[r2SCAN+rVV10] initially clean Si(100)-p(2×2) with buckled dimers after adsorption of 0.8 HBr molecules per nm², reaction HBr(g) → HBr(surface, split or whole), 1.18 nm² cell (remark: this method missed its lab check on metals): mean reaction energy between zero coverage and this coverage = -3.00 eV
[HSE06//r2SCAN+rVV10] originally bare AlN(10-10) in which 4.3 N per nm² were replaced by 3 F apiece, reaction N(surface) + 3/2 F2(g) → 3 F(surface) + 1/2 N2(g), 0.93 nm² cell (remark: not checked against measurements; a rebuilt layer, which a real surface needn't reach): mean reaction energy between zero coverage and this coverage = -12.87 eV
[HSE06//r2SCAN+rVV10] rearranged surface-fluorinated rutile TiO2(110) slab (terminal F_t and bridging F_br) with HF adsorbed at an areal density of 3.5 nm⁻², reaction HF(g) → HF(surface, split or whole), 1.15 nm² cell (remark: not checked against measurements; a rebuilt layer, which a real surface needn't reach; sensitive to the slab's thickness): mean reaction energy between zero coverage and this coverage = -0.75 eV, coverage-averaged reaction energy, 1.7 nm⁻² → this coverage = -0.80 eV
[RPBE//r2SCAN+rVV10] TiN (100) surface, bare before adsorption, with 2.8 × 10¹⁴ Br atoms/cm² adsorbed, reaction 1/2 Br2(g) → Br(surface), 0.71 nm² cell (remark: not checked against measurements): mean reaction energy between zero coverage and this coverage = -1.78 eV, coverage-averaged reaction energy, 1.4 nm⁻² → this coverage = -1.64 eV
[HSE06//r2SCAN+rVV10] initially clean a-Al2O3 after O → 2 Cl exchange at 7.2 O sites per nm², reaction O(surface) + 2 HCl(g) → 2 Cl(surface) + H2O(g), 1.11 nm² cell (remark: not checked against measurements; a rebuilt layer, which a real surface needn't reach; one patch of a glass that a learned potential made): mean reaction energy between zero coverage and this coverage = -0.48 eV, coverage-averaged reaction energy, 5.4 nm⁻² → this coverage = -0.14 eV
[RPBE//r2SCAN+rVV10] aluminum (100) surface, bare before adsorption, with 6.3 × 10¹⁴ Cl atoms/cm² adsorbed, reaction Cl(g) → Cl(surface), 1.27 nm² cell (remark: r2SCAN+rVV10 missed its lab check; a rebuilt layer, which a real surface needn't reach): mean reaction energy between zero coverage and this coverage = -3.27 eV
[HSE06//r2SCAN+rVV10] hydroxylated monoclinic HfO2(-111) surface bearing 2.3 terminal OH/nm² and 2.3 bridging OH/nm², after 3.1 OH/nm² were substituted by F, reaction OH(surface) + HF(g) → F(surface) + H2O(g), 1.31 nm² cell (remark: not checked against measurements): mean reaction energy between zero coverage and this coverage = -0.50 eV, coverage-averaged reaction energy, 1.5 nm⁻² → this coverage = -0.42 eV
[r2SCAN+rVV10] ruthenium (0001) surface, bare before adsorption, with 11.9 × 10¹⁴ Br atoms/cm² adsorbed, reaction Br(g) → Br(surface), 0.76 nm² cell (remark: this method missed its lab check; a rebuilt layer, which a real surface needn't reach): mean reaction energy between zero coverage and this coverage = -2.78 eV
[RPBE//r2SCAN+rVV10] copper (100) surface, bare before adsorption, with 7.9 × 10¹⁴ Cl atoms/cm² adsorbed, reaction 1/2 Cl2(g) → Cl(surface), 1.01 nm² cell (remark: r2SCAN+rVV10 missed its lab check): mean reaction energy between zero coverage and this coverage = -1.54 eV, coverage-averaged reaction energy, 3.9 nm⁻² → this coverage = -1.42 eV
[RPA@PBEsol//r2SCAN+rVV10] initially bare Si0.5Ge0.5(100), with buckled dimers (p(2×2)), after adsorbing 9.8 Br per nm², reaction 1/2 Br2(g) → Br(surface), 1.23 nm² cell (remark: r2SCAN+rVV10 missed its lab check on metals; a rebuilt layer, which a real surface needn't reach; one random arrangement of the alloy): mean reaction energy between zero coverage and this coverage = -1.61 eV
[r2SCAN+rVV10] initially bare wurtzite-structure ZnO(10-10) in which each of 3.0 O per nm² has been replaced by 2 Cl, reaction O(surface) + Cl2(g) → 2 Cl(surface) + 1/2 O2(g), 1.34 nm² cell (remark: not checked against measurements; a rebuilt layer, which a real surface needn't reach): mean reaction energy between zero coverage and this coverage = -2.02 eV